Q: What does binary-encounter-Bethe (BEB) theory on G0W0 levels//ωB97X-D3(BJ) give for gaseous GeEtCl3 (name: trichloro(ethyl)germane) (remark: not checked against measurements)?
A: The Maxwellian EII rate coefficient at kT_e = 2 eV is 2.9e-16 m³/s, the Maxwellian EII rate coefficient at kT_e = 3 eV is 3e-15 m³/s, the Maxwellian EII rate coefficient at kT_e = 5 eV is 2.3e-14 m³/s and the Maxwellian EII rate coefficient at kT_e = 10 eV is 1.3e-13 m³/s.

Q: What does collision-limit rate theory on ωB97M-V//ωB97X-D3(BJ) give for the gas-phase ligand transfer Ti(CH3CH(CH3)O)4 + Al(CH3)3 -> Ti(CH3CH(CH3)O)3(CH3) + Al(CH3CH(CH3)O)(CH3)2 (remark: not checked against measurements; no saddle was found, and the real rate may be far lower; the pair may be trapped as a complex)?
A: The upper bound on log10(reaction probability per collision) at 100 °C (high-pressure limit) is -0.3, the upper bound on log10(reaction probability per collision) at 200 °C (high-pressure limit) is -0.2, the upper bound on log10(reaction probability per collision) at 300 °C (high-pressure limit) is -0.1 and the upper bound on log10(reaction probability per collision) at 400 °C (high-pressure limit) is -0.1.

Q: What does rev-vdW-DF2 give for IrCl(CO)3 on Si/Ir(111) at an Si precoverage of 7.8 atoms/nm² (surface cell area 1.03 nm²) (remark: a bond is so stretched that an adsorbate may be little more than its pieces; it may split as it lands)?
A: The shortest interfacial Ir–Si bond, adsorbate Ir to surface Si is 2.42 Å, the d_min(Ir_ads-Ir_surf) is 2.88 Å, the shortest interfacial C–Ir bond, adsorbate C to surface Ir is 1.93 Å, the shortest interfacial C–Si bond, adsorbate C to surface Si is 2.00 Å, the shortest interfacial O–Si bond, adsorbate O to surface Si is 1.75 Å and the shortest interfacial Cl–Si bond, adsorbate Cl to surface Si is 2.13 Å.

Task: estimate the HSE06 ΔSCF on r2SCAN+rVV10 geometries result for a Cl atom (in C2H6AlCl; bonded to Al, and to Si of the surface) of reacted AlMe2Cl (turned into C2H6AlClF (with F from the slab, on Si)) on F-terminated Si(111) (one F per top-layer Si atom) (surface coverage 0.87 nm⁻²) (remark: not checked against measurements; an idealized termination; other products may be lower).
Answer: ΔEB(Cl 2p3/2) relative to gaseous Me2AlCl, Cl bonded to Al 0.73 eV

Q: What does PBEsol on rescaled r2SCAN geometries give for an isolated 2.97 nm thick (111) slab of osmium silicide (OsSi) [#221] (35 atomic layers, Si-terminated on both sides, T = 300 K, transport along [1-21]) (remark: not checked against measurements)?
A: The ballistic conductance per unit width at E − EF = -0.2 eV is 17.6 G₀/nm, the ballistic conductance per unit width at E − EF = -0.1 eV is 16.1 G₀/nm, the ballistic conductance per unit width at E − EF = +0.1 eV is 14.5 G₀/nm and the ballistic conductance per unit width at E − EF = +0.2 eV is 13.4 G₀/nm.

Q: What does r2SCAN+rVV10 give for an α-In2Se3-type single layer of GaInSeTe2 whose five atomic planes run Te, Ga, Se, In, Te from the bottom up (polar initial geometry, 4-coordinated metal lower and 6-coordinated metal upper, then relaxed)?
A: The a-axis lattice constant is 4.159 Å.

Task: estimate the HSE06 result for H_i near the SiO2/4H-SiC(1-100) interface (1.8 Å from interface 2 in a-SiO2, bonded to 1 O for q = +1 and to 1 C for q = -1) (remark: one site in one model; the H stays a proton, with its electrons on the stack's own atoms; not converged with the cell's size; its depth differs with its charge; this method missed its lab check; includes rebonding).
Answer: vertical 0-to--1 level measured from the valence band maximum of 4H-SiC 2.53 eV, ionic relaxation energy in charge state -1 after a vertical transition from charge state 0 1.57 eV and total mass-weighted displacement, 0/-1 6.0 amu^½ Å

Q: What does RPBE on r2SCAN geometries give for Ni migration by the vacancy mechanism in RuTi [Pm-3m] (on Ti's site, paired with a vacancy of Ti) (remark: the same calculation in r2SCAN missed its lab check; an upper bound)?
A: The extrinsic diffusion activation energy (fixed vacancy concentration) is 2.61 eV.

Q: What does G0W0@ωB97X-D3(BJ)//ωB97X-D3(BJ) give for gaseous MoO2EtCl (name: chloro(ethyl)dioxomolybdenum) (remark: not checked against measurements)?
A: The EB of occupied level 13 (numbered from the HOMO, degenerate levels grouped) is 16.2 eV, the EB of occupied level 14 (numbered from the HOMO, degenerate levels grouped) is 20.9 eV, the EB of occupied level 15 (numbered from the HOMO, degenerate levels grouped) is 24.8 eV, the EB of occupied level 16 (numbered from the HOMO, degenerate levels grouped) is 25.0 eV and the EB of occupied level 17 (numbered from the HOMO, degenerate levels grouped) is 28.4 eV.

Task: estimate the r2SCAN on r2SCAN+rVV10 geometries result for a free-standing ZrO2 slab (parent phase: antipolar orthorhombic Pbca, orientation: (001), cation layers: 2) (indices defined for lattice constants 10.1, 5.3, 5.1 Å, nothing adsorbed) (remark: not checked against measurements; the film left that phase as it relaxed, and what it became depends on the search).
Answer: slab energy in excess of the bulk crystal divided by the total area of both surfaces 1.197 J/m^2 and E_rel (reference: bulk monoclinic P21/c) 1029.2 meV per cation

Task: estimate the r2SCAN result for CdTe:In (F-43m, N_In = 4.5×10²⁰ cm⁻³, 3.12% of Cd sites) (ordered doping with neutral centers, lattice parameters constrained to undoped r2SCAN+rVV10 values, excluding spin-orbit coupling) (remark: not checked against measurements; its carriers are neither clearly free nor bound).
Answer: change in VBM energy due to doping, with the host atom cores as reference -0.019 eV, VBM spectral weight 99 %, percentage contribution of indium to the valence band maximum (VBM) 0.2 % and valence band edge spin splitting (minority minus majority) 0.007 eV

Q: What does HSE06 give for Mo on C's site in Si2CN4 [Aea2] (remark: less sure for a partly filled d or f shell; the host's gap may be too narrow)?
A: The E(+/2+) - E_VBM is 1.45 eV, the E_CBM - E(+/2+) is 4.34 eV, the E(0/+) - E_VBM is 2.64 eV, the E_CBM - E(0/+) is 3.14 eV, the E(-/0) - E_VBM is 3.09 eV and the E_CBM - E(-/0) is 2.69 eV.

Task: estimate the DD-r2SCAN result for Rh on Si's site in 3C-SiC [F-43m] (net spin 1 μB at charge 0 and 2 μB at charge -1) (remark: such barriers missed their lab check, and real ones can be far lower).
Answer: classical barrier to electron trapping by the defect in charge state 0, from configuration-coordinate curves 0.00 eV and Marcus electron-capture barrier, q = 0 0.00 eV

Q: What does rev-vdW-DF2 give for H2 adsorbed on Si-terminated IrSi(011) (axes b < a < c) with 8.9 Cl per nm² adsorbed beforehand (surface cell area 1.57 nm²) (remark: this method missed its lab check on clean surfaces; it binds differently on the clean surface)?
A: The coverage-induced change in adsorption energy from the clean surface (positive if weaker) is -0.06 eV.

Task: estimate the TASK result for a V_S–Cl pair near the amorphous HfO2/1L WS2 heterointerface (within 1L WS2, 1.5 Å away from interface no. 1) (remark: one site in one model; a metastable level in HSE06; includes a wider rearrangement of the stack; the same calculation in HSE06 missed its lab check).
Answer: +1/0 transition energy above the valence-band top of single-layer WS2 1.60 eV

Q: What does TASK on r2SCAN geometries give for Be-doped 4H-SiC (P6₃mc, 3.0×10²¹ cm⁻³, 6.25% of Si sites substituted) (r2SCAN cell dimensions of the dopant-free crystal, periodic neutral dopants, h site 4-fold coordinated by C, local point group 3m, spin-orbit effects excluded) (remark: not checked against measurements; another form is close in energy, and other methods may prefer it; its carriers are neither clearly free nor bound)?
A: The doping-induced conduction band edge shift (aligned at the host cores) is 0.277 eV, the conduction-band-edge spectral weight after doping is 98 %, the Be character of the CBM is 0.5 % and the conduction band edge spin splitting (minority minus majority) is 0.013 eV.